When Sb incorporated on the Se sublattice (site 1 of 3) in Cs₂GeSe₃ (space group C2/m) (sublattice concentration 1/18) is calculated with r²SCAN+D3(BJ), the net spin moment of the cell is 1 μB and the largest spin moment on one atom is 0.358 μB.

When a neutral F vacancy (site 1 of 2) in Li2SnF6 (space group P42/mnm) (36-atom cell) is calculated with r²SCAN, the net spin moment of the cell is 1 μB and the largest spin moment on one atom is 0.381 μB.

We ran BEEF-vdW on Sb incorporated on the Se sublattice in Cd₃SeTe₂ (space group Cc) (sublattice concentration 1/6) (remark: doubtful: the moment doesn't fit the electron count, so bands are partly filled on this k-mesh) and found that its net spin moment of the cell is 0.684 μB and its largest spin moment on one atom is 0.112 μB.

We ran GGA-PBEsol on Ca incorporated on the Te sublattice in TeO₃ (space group R3̄c) (sublattice concentration 1/8) and found that its net spin moment of the cell is 4 μB and its largest spin moment on one atom is 0.386 μB.

When a neutral Ti-site vacancy in TiSi₄C₅ (space group Imm2) (50-atom simulation cell) is calculated with GGA-PBEsol, the net spin moment of the cell is 2 μB.

When a neutral C vacancy in CaCoC2O6 (space group R-3) (40-atom cell) is calculated with r²SCAN (remark: doubtful: the moment doesn't fit the electron count, so bands are partly filled on this k-mesh), the net spin moment of the cell is 14.23 μB and the largest spin moment on one atom is 2.739 μB.

We ran GGA-PBEsol on a neutral Sb-site vacancy (site 6 of 7) in GaAl₆Sb₇ (space group R3m) (42-atom simulation cell) (remark: doubtful) and found that its net spin moment of the cell is 0.308 μB and its largest spin moment on one atom is 0.038 μB.

When Si incorporated on the As sublattice in Cd₂Ge₂P₃As (space group C2) (sublattice concentration 1/4) is calculated with rev-vdW-DF2 (remark: doubtful: the moment doesn't fit the electron count, so bands are partly filled on this k-mesh), the net spin moment of the cell is 0.862 μB and the largest spin moment on one atom is 0.130 μB.

When Te incorporated on the Br sublattice (next to 2 K, 3 Rb and 1 Tl) in Rb₂KTlBr₄ (space group P2/m) (sublattice concentration 1/16) is calculated with optB88-vdW, the net spin moment of the cell is 1 μB and the largest spin moment on one atom is 0.594 μB.

When a neutral C-site vacancy in PbC₂N₂S₂ (space group C2/c) (28-atom simulation cell) is calculated with TASK, the net spin moment of the cell is 1.999 μB and the largest spin moment on one atom is 0.622 μB.

When Ni incorporated on the Mo sublattice in tetragonal BaMoO₄ (sublattice concentration 1/4) is calculated with r²SCAN+rVV10, the net spin moment of the cell is 4 μB and the largest spin moment on one atom is 1.525 μB.

We ran GGA-PBEsol on a neutral In-on-Ge antisite in CdIn2GeO6 (space group R3) (40-atom cell) and found that its net spin moment of the cell is 0.999 μB and its largest spin moment on one atom is 0.078 μB.

We ran GGA-PBEsol on neutral H in an interstitial position in Na₂CaSnBr₆ (space group R3) (30-atom simulation cell) and found that its net spin moment of the cell is 1 μB and its largest spin moment on one atom is 0.261 μB.

When a neutral K interstitial in K2SrSnBr6 (space group R3) (30-atom cell) is calculated with LDA, the net spin moment of the cell is 0.999 μB and the largest spin moment on one atom is 0.440 μB.

We ran r²SCAN+D3(BJ)-ATM on As substituting for Si in thortveitite (Sc2Si2O7) (space group C2/m) (1 in 8) and found that its net spin moment of the cell is 1 μB and its largest spin moment on one atom is 0.180 μB.

We ran AK13 on N incorporated on the O sublattice in Cu₂CdO₄ (space group I4₁/a) (sublattice concentration 1/16) and found that its net spin moment of the cell is 1 μB and its largest spin moment on one atom is 0.656 μB.